Calculations on Mg1 S2 Te2 Zn3 (R3m) with r2SCAN meta-GGA (remark: doubtful: two programs disagree under PBEsol) yield a lattice parameter c of 40.93 Å.
Calculations on Mo1 Ta2 Ti1 (Pm3̄m) with r2SCAN meta-GGA yield a N(E) within ~0.4 eV of EF of 1.301 states/eV per atom and a ΔE relative to the Fm3̄m configuration of -7.062 meV/atom.
Calculations on O3 Sb4 (R3̄m) with HSE06 hybrid DFT yield a calculated E_gap of 0.00 eV.
Calculations on DyAgCu4 (F-43m) with HISS yield a calculated E_gap of 0.00 eV.
Calculations on FeCoPd6 (P4/mmm) (-1.5% biaxial strain in the (001) plane) with EAM (force field) yield a strain energy per atom of 3.684 meV/atom and an average in-plane stress (tensile positive) of -2.893 GPa.
With r2SCAN+D3(BJ), we obtain for 2H-NbSe₂ (+4.5% uniaxial strain along [1-100], other dimensions held) a N(E) within ~0.2 eV of EF of 0.973 states/eV per atom, a strain energy per atom of 19.85 meV/atom and a uniaxial tensile stress (negative in compression) of 6.155 GPa.
Calculations on Gd2 Pt5 Si2 (P4/mmm) with DFT (PBEsol) yield a bulk elastic modulus of 170 GPa.
With HSE06 hybrid DFT, we obtain for Co1 Fe1 Ni5 Pd4 (Cm) (+3% biaxial strain in the (001) plane) a calculated E_gap of 0.00 eV.